Calculated properties

HSE06 on r2SCAN geometries gives an O atom (bonded to 2 Ga and 1 Zn; 3.76 Å from the defect) at interstitial H (charge +1; as a hydroxyl; nearest metals Ga at 2.6 Å, In at 2.7 Å, In at 2.7 Å, Ga at 3.0 Å and Zn at 3.4 Å) in amorphous InGaZnO4 (remark: such values missed their lab check; a learned potential made the glass; includes a lasting rearrangement of the glass) a quadrupole coupling C_Q of ¹⁷O of 4.59 MHz.
DD-PBE0 on HSE06 geometries predicts that the lithium-aluminum pair (Liᵢ–Al(Si)) in α-quartz silicon dioxide (charge -1, spin 1/2, about C1 symmetry, nucleus: Al with 4 O at 1.70 to 1.76 Å and 1 Li at 2.56 Å, part of the defect, 5.06 Å from the atom with the most spin) (remark: this charge is never the stable one; the sign means little, as η is near 1) has a quadrupole coupling eQVzz/h of ²⁷Al of 7.86 MHz.
binary-encounter-Bethe (BEB) theory on G0W0 levels//ωB97X-D3(BJ) gives gaseous SiS2 (name: silicon disulfide) (remark: not checked against measurements) a total electron-impact ionization cross section at 100 eV of 9.80 Å², a total electron-impact ionization cross section at 200 eV of 7.18 Å², a total electron-impact ionization cross section at 500 eV of 3.96 Å² and a total electron-impact ionization cross section at 1000 eV of 2.34 Å².
CCSD(T)//ωB97X-D3(BJ) gives the gas-phase reaction WOCl₄ + PH₃ → WO(PH₂)Cl₃ + HCl (remark: the same calculation in ωB97M-V missed its lab check on transition metals' reaction enthalpies) a reaction enthalpy at 298 K of 52.0 kJ/mol.
r2SCAN gives an O atom (bonded to 1 In and 2 Ga; 3.48 Å from the defect) at an O vacancy (charge 0; the missing O was bonded to 2 In, 1 Ga and 1 Zn; nearest metals Zn at 1.4 Å, In at 1.8 Å, In at 2.3 Å, Ga at 2.7 Å and Ga at 3.8 Å) in a-In–Ga–Zn–O with cation ratio In:Ga:Zn = 2:3:1 (remark: such values missed their lab check; a learned potential made the glass) a quadrupole coupling C_Q of ¹⁷O of 3.81 MHz and a field-gradient asymmetry η of 0.65.
r2SCAN gives NbN (Fm-3m) (in tension along [221], other stresses relaxed) (remark: in r2SCAN the structure is unstable, or nearly so, even before it's strained) a true tensile stress (at 1% tensile strain) of 1.97 GPa, a true tensile stress (at 2.5% tensile strain) of 5.21 GPa, a true tensile stress (at 5% tensile strain) of 10.4 GPa, a true tensile stress (at 6.2% tensile strain) of 12.4 GPa, a true tensile stress (at 7.5% tensile strain) of 13.6 GPa and a true tensile stress (at 8.1% tensile strain) of 13.4 GPa.
PBEsol + Kubo-Greenwood predicts that randomly placed Zr vacancies in Zr3Al (Pm-3m) (5.8 per 100 lattice sites, or 8% of the Zr sites, atoms at rest, averaged over directions) has a residual resistivity of 119 μΩ cm and a residual resistivity per defect concentration of 21 μΩ cm per % of sites.
rev-vdW-DF2//r2SCAN+rVV10 predicts that the etch step (*N)2(*NH)SiF + HF(g) + HF(g) → (*N)(*NH)SiF2 + *NH + HF(g) (HF breaking the Si-N back bond (to *N), with a second HF as the proton's relay) on β-Si3N4(0001) with 6.0 F and 6.0 NH per nm² (1.50 nm² cell) (remark: not checked against measurements) has a co-adsorption energy of both molecules before reaction (negative if bound) of -0.66 eV.
r2SCAN-D4//ωB97X-D3(BJ) gives gas-phase abstraction from TiI₄ by GeH₃ to form TiI₃ and GeH₃I (remark: the same calculation in ωB97M-V missed its lab check on transition metals' reaction enthalpies) a reaction enthalpy at 298 K of -22.6 kJ/mol.
r2SCAN predicts that Al-site Be at an a+c mixed threading dislocation (TMD) in AlN (aluminum nitride) (P6₃mc) (b = 1/3⟨11-23⟩, line direction [0001], slip plane (11̄00), lowest-energy core found, one defect every 10.0 Å along the line) (remark: this method missed its lab check in Si; may not be converged with the cell's size) has a binding energy to the dislocation (positive if they attract, charge -1) of 2.09 eV and a binding energy to the dislocation (positive if they attract, charge 0) of 2.75 eV.
LAK on r2SCAN geometries gives a Ga atom (with a share of the trapped electrons; neighbours O at 1.84, 1.93 and 2.01 Å; nearest metal Zn at 2.39 Å; 1.67 Å from the defect) at an O vacancy with one H 3.5 Å away (charge -1; as H on metal; the missing O was bonded to 1 Ga and 3 Zn; the metals nearest to the vacant site are Zn at 1.5 Å, Ga at 1.7 Å, Zn at 2.0 Å, In at 3.3 Å and Ga at 3.5 Å) in a-In–Ga–Zn–O with cation ratio In:Ga:Zn = 3:2:1 (remark: such values missed their lab check; a learned potential made the glass; metals trap two of the electrons, and in HSE06 such forms are almost never as stable as charge +1) a quadrupole coupling C_Q of ⁷¹Ga of -31.2 MHz and a field-gradient asymmetry η of 0.84.
transition-state theory on rev-vdW-DF2//r2SCAN+rVV10 gives the reaction Br* + H* → HBr (ligand's removal by adsorbed hydrogen; following HBr → Br* + H*) on bare Al(111) surface (1.10 nm² surface cell) (remark: not checked against measurements; the products lie above the transition state) a log10 of the rate constant of crossing the barrier in s⁻¹ (from the start of the path, 100 °C) of -0.2, a log10 of the rate constant of crossing the barrier in s⁻¹ (from the start of the path, 200 °C) of 2.7, a log10 of the rate constant of crossing the barrier in s⁻¹ (from the start of the path, 300 °C) of 4.6 and a log10 of the rate constant of crossing the barrier in s⁻¹ (from the start of the path, 400 °C) of 6.0.
ωB97M-V//ωB97X-D3(BJ) predicts that the gas-phase dissociative electron attachment e⁻ + Ti(GeH3)(NMe2)3 → Ti(NMe2)3⁻ + GeH3 (remark: not checked against measurements; a ground state's spin is unsure) has a thermochemical threshold energy at 0 K of 2.33 eV.
r2SCAN+rVV10 predicts that SiHMe3 adsorbed on hydroxylated bixbyite In2O3(111), with 3.4 bridging OH per nm² (0.56 intact molecules per nm²) (remark: at best metastable, as a reacted form is lower in r2SCAN+rVV10) has a net Bader charge on the adsorbate of -0.01 e and a vacuum level shift on adsorption of -0.10 eV.
HSE06 predicts that interstitial-type O defect near the boundary of non-crystalline HfO₂ on non-crystalline InGaZnO₄ (1.1 Å into the amorphous HfO2 from interface 2, bonded to 1 Hf + 1 O + 1 Zn at charge +2, bonded to 3 Hf at charge -2) (remark: one site in one model) has a net spin moment (charge state -2) of 0.00 μB, a length of the O atom's shortest bond, to Hf (charge state -2) of 2.027 Å and an intrinsic atomic orbital (IAO) charge of the O atom (charge state -2) of -0.77 e.
HISS predicts that Hf_Ga defect near the interface between amorphous HfO₂ and the amorphous InGa₃Zn₂O₈ beneath it (1.3 Å into the amorphous InGa3Zn2O8 from interface 1, at a site bonded to 5 O, Fermi level at the VBM of amorphous InGa3Zn2O8, against hcp Hf and α-Ga) (remark: one site in one model; includes a wider rearrangement of the stack; not converged with the cell's size; a hybrid's energy for a metal is a doubtful reference; not checked against measurements) has a formation energy (charge +1) of -8.52 eV.
r2SCAN predicts that rhodium diffusion via vacancies in TiTaN₂ (I4₁/amd) (ordered alloy, substitutional on the N site, paired with a N vacancy) (remark: this method missed its lab check; diffusion in real samples may be far faster) has an activation energy of diffusion with equilibrium vacancies (against N2) of 4.12 eV.
rev-vdW-DF2 gives an ordered monolayer of the thiol C2H6S (R-SH → RS* + H*, R = ethyl, H* on a surface anion) on bare TiO₂(110) in the rutile structure (Γ = 2.61 molecules nm⁻², 1/cell) (remark: this kind of calculation missed its lab check; sensitive to the slab's thickness; such changes were mostly too negative; protons moved, so the layer isn't quite the equation's product) a change in work function on coating (the step in the vacuum level, with no band bending) of -1.45 eV.
HSE06 predicts that nickel on the boron site (Ni(B)) in zinc-blende boron nitride (charge 0, spin 3/2, about Td symmetry, nucleus: N with 3 B at 1.53 Å and 1 Ni at 1.79 Å, 1.79 Å from the atom with the most spin, mean of 4 alike) has an isotropic ¹⁴N hyperfine coupling a of 5.97 MHz, an axial ¹⁴N hyperfine coupling b (A∥ = a + 2b) of 3.88 MHz, a quadrupole coupling eQVzz/h of ¹⁴N of -0.60 MHz, a field-gradient asymmetry η of 0.00, a net spin on the atom (in its Voronoi cell) of 0.216 electrons and a net s spin on the atom (in its PAW sphere) of 0.009 electrons.
r2SCAN+rVV10 predicts that the reaction In (adatom) + Si (top layer) → In (top layer) + Si (adatom) (an adatom's exchange into the top layer) on clean Si(001)-2×1, strained by +3.0% in its plane (2.51 nm² cell) (remark: a bare dimer is flat rather than buckled in some state; a structure isn't fully relaxed; its electronic state is in doubt; on this stretched face a flat dimer may be lower) has a zero-point correction to the activation barrier of -0.02 eV.
one-shot HSE06 on r2SCAN+rVV10 orbitals and geometries predicts that a free-standing (010) film of 6 cation layers cut from polar orthorhombic (Pca21) HfO2 (polar axis c, at -3% biaxial strain, bare) (remark: not checked against measurements; it may have no barrier to the lower form; only metastable) has a surface energy (mean of both faces, relative to the equally strained crystal) of 1.90 J/m² and an energy relative to the bulk monoclinic (P21/c) phase without strain of 651.0 meV per cation.
PBEsol on r2SCAN geometries gives interstitial silicon diffusion in Nb₄N₃ (I4/mmm) (remark: not checked against measurements) a migration barrier (within the (001) plane) of 3.66 eV, a upper bound on the migration barrier (in all three dimensions) of 4.08 eV and a solution energy at the highest saddle (against bulk Si) of 6.50 eV.
ωB97X-D3(BJ) predicts that the transition state of the gas-phase silylation SnCl2 + SiH2Cl2 → Sn(SiHCl2)Cl + HCl (singlet path) has a magnitude of the imaginary frequency of 882 cm-1, a Sn-H distance (additional bond between the two reactants) of 2.17 Å, a Sn-H Mayer bond order (additional bond between the two reactants) of 0.13 and a total Hirshfeld charge on the first reactant's atoms of 0.02 e.
transition-state theory on r2SCAN+rVV10 predicts that the etch step F2(g) → F (on a further Si) + F (on the site's own Si), with the surface's Ge-Si and Si-Ge parted (the first reaction of F2 near the Si-Si back bond of (*Ge)(*Si)SiF2; once the site has reacted with 1 F2) on Si₀.₅Ge₀.₅(100)-2×1 with one F saturating the dangling bond of each dimer atom (at a site with one Si that starts bonded to F at 1.59, F at 1.59, Si at 2.34 and Ge at 2.38 Å, 1.22 nm² cell) (remark: this method missed its lab check on barriers; another bond may react more easily; one random arrangement of the alloy; the saddle may be that of another motion) has a log10 of the rate of crossing the barrier in s⁻¹ (from the gas at 1 Torr, per free site, 250 °C) of 4.5 and a log10 of the rate of crossing the barrier in s⁻¹ (from the gas at 1 Torr, per free site, 600 °C) of 4.3.
r2SCAN ΔSCF on HSE06 geometries gives a Si atom (bonded to 1 H at 1.48 Å and 3 C at 1.87 to 1.88 Å; bonded to the added H; 0.8 Å into the 4H-SiC from the interface at the Si face (0001) of 4H-SiC) at interstitial H (charge -1; 0.7 Å into the amorphous SiO2 from the interface at the Si face (0001) of 4H-SiC) in a stack of SiO₂ (nitrided) on SiC (4H polytype, polar planes) (remark: atoms' shifts narrowly missed their lab check; one small model of the interface; the frozen core made Si's shifts 12% too large in test molecules) a core-level Si 2p binding-energy shift (relative to the mean line inside the 4H-SiC without the defect) of -0.60 eV.
HSE06 ΔSCF on r2SCAN+rVV10 geometries predicts that a C atom (bonded to 3 H and N; one of 2 alike) of intact adsorbed SiMe3(NMe2) on clean InP(110) slab (areal coverage of 0.68 per square nanometer) (remark: not checked against measurements) has a core-level C 1s binding-energy shift (relative to C bonded to 3 H and N in gaseous SiMe3(NMe2)) of -0.62 eV.
LDA gives polar orthorhombic (Pca21) Hf₀.₅Zr₀.₅O₂ with Sr on 3.12% of the cation sites and compensating vacancies on 1.56% of the O sites (ε = -1% (biaxial), (111) film, Zr₁₆Hf₁₅SrO₆₃ SQS supercell, uniform P reversal, oxygen moving across the cation planes via a Pbcm structure) (remark: the same calculation in r2SCAN+rVV10 missed its lab check; real films switch at far lower fields) an intrinsic coercive field from the path's steepest slope (forward) of 19.1 MV/cm and an intrinsic coercive field from the path's steepest slope (backward) of 17.9 MV/cm.
rev-vdW-DF2 predicts that CO₂ on the (211) surface of iridium precovered with 9.1 oxygen atoms per nm² (surface cell area 1.09 nm²) (remark: the layer has a lower arrangement that the search missed; the search may have missed a lower arrangement of the layer) has a O-C bond length within the adsorbate of 1.17 Å.
ωB97M-V/C-PCM//B3LYP-D4 predicts that the aqueous cleavage of the Sn-O bond of Sn(CH3)(OH)2-OSn(OH)2CH3 (a cluster model of a tin-oxo resist) by F⁻ (3 further explicit waters, etchant at 1 mol/L, a path on which the metal first binds the new group) (remark: this method missed its lab check; includes the metal's uptake of water; the metal may hold too few waters; forms with a further bridge, which can be much lower, were left out) has a Gibbs energy of the reactant complex relative to the separated reactants (25 °C) of -27.9 kJ/mol, a Gibbs energy of the second transition state relative to the separated reactants (Sn-O breaks, 25 °C) of -15.6 kJ/mol and a Gibbs energy of the product complex relative to the separated reactants (25 °C) of -30.2 kJ/mol.
HSE06 on r2SCAN geometries predicts that a Zn atom (bonded to 4 O at 1.90 to 2.09 Å) in amorphous Ga-Zn oxide (Ga:Zn = 2:1) (defect-free, quenched sample 8) (remark: such values missed their lab check; a learned potential made the glass) has a quadrupole coupling C_Q of ⁶⁷Zn of 25.8 MHz.
r2SCAN ΔSCF on r2SCAN+rVV10 geometries gives a C atom (in CO2; bonded to 2 O, and to Si of the surface) of reacted CO2 (inserted into a surface Si-Si bond) on NH₂- and H-passivated Si(100)-2×1 (one of each per dimer, NH₂ lining one side of the row and H the other) (areal coverage of 0.85 per square nanometer) (remark: not checked against measurements; other products may be lower) an initial-state part of the C 1s shift (relative to C bonded to 2 O in gaseous CO2) of -1.89 eV.
PBEsol on rescaled r2SCAN geometries (VASP) predicts that substitutional Mn on the In site at the (111) intrinsic stacking fault in InAs (indium(III) arsenide) (F4̄3m) (defect charge of -1) (remark: not checked against measurements; uncertain by about 0.005 eV from the potential step across the fault) has a segregation energy (on the site nearest the fault plane, negative if bound, from the side of the polar fault on which the guest's energy is lower) of 0.020 eV and a segregation energy (on the lowest site near the fault, negative if bound, from the side of the polar fault on which the guest's energy is lower) of 0.001 eV.